Simulation summary

At the transition-state theory on HSE06-D3(BJ)//r2SCAN+rVV10 level, bis(tert-butylimido)bis(dimethylamido)molybdenum adsorbed on Si(100)-(2×1):H with one H per dimer atom (2.36 nm² cell, gas at 10 Pa) (remark: not checked against measurements) shows a log10 of the fractional coverage of physisorbed or chemisorbed intact molecules in equilibrium with the gas at 250 °C, not counting reactions of -8.3.
According to HSE06-D3(BJ)//r2SCAN+rVV10, the reaction O-[C3H9Si]* + Mo(MeCp)(CO)2(NO) → O-Mo(CO)2(NO)* + [C3H9Si]MeCp (Mo(MeCp)(CO)2(NO) = dicarbonyl(methylcyclopentadienyl)(nitrosyl)molybdenum) at a full inhibitor layer of (dimethylamino)trimethylsilane (bound by SiMe3(NMe2) + H* → SiC3H9* + C2H7N; 2.8 per nm²), less one molecule per cell, on a-SiO₂ (4.1 OH/nm²) (1.45 nm² cell) (remark: not checked against measurements; a higher saddle may lie on the way; an unconfirmed saddle; one patch of a glass that a learned potential made; the slab has a lower form) has an apparent activation energy relative to the separated reactants of 3.10 eV and an activation barrier relative to the adsorbed state of 3.90 eV.
At the rev-vdW-DF2//r2SCAN+rVV10 level, triisobutylaluminium adsorbed on a full inhibitor layer of aniline (bound by aniline → C6H6N* + ½ H2; 5.4 per nm²), less one molecule per cell, on clean (111) facet of Cu (1.48 nm² cell) (remark: not checked against measurements) shows an E_ads of the molecule (negative = bound) of -0.62 eV.
At the transition-state theory on r2SCAN+rVV10 level, the reaction [C6H6N]* + GaMe3 → Me* + [C6H6N]GaMe2 (GaMe3 = trimethylgallium) at a full inhibitor layer of aniline (bound by aniline + OH* → C6H6N* + H2O; 4.2 per nm²), less one molecule per cell, on a-HfO₂ (6.7 OH/nm²) (1.19 nm² cell, gas at 10 Pa) (remark: not checked against measurements; from a constrained structure, not a true saddle; one patch of a glass that a learned potential made; the products lie above the transition state; with estimated vibrations) shows a base-10 logarithm of the per-site net rate in s⁻¹ at 150 °C, assuming no competing reactions of -9.8, a base-10 logarithm of the per-site net rate in s⁻¹ at 250 °C, assuming no competing reactions of -8.6 and a base-10 logarithm of the per-site net rate in s⁻¹ at 350 °C, assuming no competing reactions of -7.7.